Simulation summary

C10H10N2 (No. 43) by r2SCAN+rVV10 → electron density of states mass 6.5 m_e, effective density of conduction states at 300 K 4.2e+20 per cm³, distance to the next conduction band 0.00 eV, hole mass 1.8 m_e, hole density of states mass 8.4 m_e, effective density of valence states at 300 K 6.1e+20 per cm³
CaSe3Sn2 (No. 164) by r2SCAN+rVV10 → electron density of states mass 0.20 m_e, effective density of conduction states at 300 K 2.3e+18 per cm³, distance to the next conduction band 0.99 eV, hole mass 0.19 m_e, hole density of states mass 0.18 m_e, effective density of valence states at 300 K 1.9e+18 per cm³
AcCa2Se4Tl (No. 10) by r2SCAN+rVV10 → electron density of states mass 0.84 m_e, effective density of conduction states at 300 K 1.9e+19 per cm³, distance to the next conduction band 1.58 eV, hole mass 0.65 m_e, hole density of states mass 1.3 m_e, effective density of valence states at 300 K 3.6e+19 per cm³
BaO6ReSc (No. 149) by DFT-r2SCAN → electron density of states mass 2.0 m_e, effective density of conduction states at 300 K 6.9e+19 per cm³, distance to the next conduction band 0.34 eV, hole mass 1.5 m_e, hole density of states mass 1.5 m_e, effective density of valence states at 300 K 4.5e+19 per cm³
Bi2Cs2LuNa (No. 72) by r2SCAN+rVV10 → electron density of states mass 0.23 m_e, effective density of conduction states at 300 K 2.8e+18 per cm³, distance to the next conduction band 0.16 eV, hole mass 1.1 m_e, hole density of states mass 2.1 m_e, effective density of valence states at 300 K 7.6e+19 per cm³
Er2LaTe6Tl3 (No. 12) by r2SCAN+rVV10 → electron density of states mass 2.9 m_e, effective density of conduction states at 300 K 1.2e+20 per cm³, distance to the next conduction band 0.00 eV, hole mass 0.25 m_e, hole density of states mass 0.24 m_e, effective density of valence states at 300 K 3e+18 per cm³
O7P2Rb2Sr (No. 15) by DFT-r2SCAN → electron density of states mass 0.48 m_e, effective density of conduction states at 300 K 8.4e+18 per cm³, distance to the next conduction band 0.93 eV, hole mass 5.9 m_e, hole density of states mass 6.0 m_e, effective density of valence states at 300 K 3.7e+20 per cm³
LiRbSe3Sn (No. 11) by r2SCAN+rVV10 → electron density of states mass 0.27 m_e, effective density of conduction states at 300 K 3.5e+18 per cm³, distance to the next conduction band 0.19 eV, hole mass 0.97 m_e, hole density of states mass 1.8 m_e, effective density of valence states at 300 K 5.8e+19 per cm³
BaSrF4 (P4/mmm) by DFT-r2SCAN → electron density of states mass 0.59 m_e, effective density of conduction states at 300 K 1.2e+19 per cm³, distance to the next conduction band 0.97 eV, hole mass 3.5 m_e, hole density of states mass 11 m_e, effective density of valence states at 300 K 8.8e+20 per cm³
AsCr2Na2S6 (No. 12) by DFT-r2SCAN → electron density of states mass 2.0 m_e, effective density of conduction states at 300 K 7.2e+19 per cm³, distance to the next conduction band of its spin 1.09 eV, distance to the conduction bottom of the other spin 1.46 eV, hole mass 1.2 m_e, hole density of states mass 3.4 m_e
O5UV (No. 57) by r2SCAN+U → electron density of states mass 3.7 m_e, effective density of conduction states at 300 K 1.8e+20 per cm³, distance to the next conduction band of its spin 0.00 eV, hole density of states mass 26 m_e, effective density of valence states at 300 K 3.4e+21 per cm³, distance to the next valence band of its spin 0.00 eV
BaAuSbSe3 (P21/m) by r2SCAN+rVV10 → electron density of states mass 0.96 m_e, effective density of conduction states at 300 K 2.3e+19 per cm³, distance to the next conduction band 0.35 eV, hole mass 1.1 m_e, hole density of states mass 2.7 m_e, effective density of valence states at 300 K 1.1e+20 per cm³
BaPb(BO3)2 (R-3) by DFT-r2SCAN → electron density of states mass 1.1 m_e, effective density of conduction states at 300 K 2.8e+19 per cm³, distance to the next conduction band 3.73 eV, hole mass 4.2 m_e, hole density of states mass 8.7 m_e, effective density of valence states at 300 K 6.4e+20 per cm³
AcPdI (R-3m) by r2SCAN+rVV10 → electron density of states mass 3.0 m_e, effective density of conduction states at 300 K 1.3e+20 per cm³, distance to the next conduction band 0.48 eV, hole mass 0.72 m_e, hole density of states mass 4.9 m_e, effective density of valence states at 300 K 2.7e+20 per cm³
Ru2Re(NH3)10Cl10 (C2/m) by r2SCAN+rVV10 → electron density of states mass 14 m_e, effective density of conduction states at 300 K 1.3e+21 per cm³, distance to the next conduction band of its spin 0.00 eV, hole mass 26 m_e, hole density of states mass 8.6 m_e, effective density of valence states at 300 K 6.3e+20 per cm³
Ba5Sn2As6 (Pbam) by r2SCAN+rVV10 → electron density of states mass 0.19 m_e, effective density of conduction states at 300 K 2.1e+18 per cm³, distance to the next conduction band 0.25 eV, hole mass 0.57 m_e, hole density of states mass 1.6 m_e, effective density of valence states at 300 K 5.3e+19 per cm³
C15H11ClO (No. 2) by r2SCAN+rVV10 → electron density of states mass 6.5 m_e, effective density of conduction states at 300 K 4.1e+20 per cm³, distance to the next conduction band 0.43 eV, hole mass 9.5 m_e, hole density of states mass 8.0 m_e, effective density of valence states at 300 K 5.7e+20 per cm³
BeAsH (Pmc21) by DFT-r2SCAN → electron density of states mass 0.17 m_e, effective density of conduction states at 300 K 1.8e+18 per cm³, distance to the next conduction band 2.66 eV, hole mass 0.53 m_e, hole density of states mass 0.68 m_e, effective density of valence states at 300 K 1.4e+19 per cm³
Rb3Li3Sb2 (R-3m) by r2SCAN+rVV10 → electron density of states mass 0.21 m_e, effective density of conduction states at 300 K 2.4e+18 per cm³, distance to the next conduction band 0.64 eV, hole mass 2.5 m_e, hole density of states mass 9.7 m_e, effective density of valence states at 300 K 7.6e+20 per cm³
CeCl6In2Tl (No. 146) by r2SCAN+U → electron density of states mass 37 m_e, effective density of conduction states at 300 K 5.5e+21 per cm³, distance to the next conduction band of its spin 0.00 eV, distance to the conduction bottom of the other spin 0.78 eV, hole density of states mass 20 m_e, effective density of valence states at 300 K 2.3e+21 per cm³
K3LiPu2S6 (C2/m) by r2SCAN+rVV10 → electron density of states mass 11 m_e, effective density of conduction states at 300 K 9e+20 per cm³, distance to the next conduction band of its spin 0.03 eV, distance to the conduction bottom of the other spin 1.30 eV, hole mass 1.9 m_e, hole density of states mass 2.0 m_e
C3O9Y2 (No. 199) by DFT-r2SCAN → electron density of states mass 12 m_e, effective density of conduction states at 300 K 1e+21 per cm³, distance to the next conduction band 0.00 eV, hole mass 6.9 m_e, hole density of states mass 8.0 m_e, effective density of valence states at 300 K 5.7e+20 per cm³
F8PbPuTl2 (No. 47) by DFT-r2SCAN → electron density of states mass 30 m_e, effective density of conduction states at 300 K 4.1e+21 per cm³, distance to the next conduction band of its spin 0.00 eV, hole mass 6.4 m_e, hole density of states mass 5.8 m_e, effective density of valence states at 300 K 3.5e+20 per cm³
CdI2 (No. 164) by r2SCAN+rVV10 → electron density of states mass 1.2 m_e, effective density of conduction states at 300 K 3.4e+19 per cm³, distance to the next conduction band 0.04 eV, hole mass 1.5 m_e, hole density of states mass 5.3 m_e, effective density of valence states at 300 K 3.1e+20 per cm³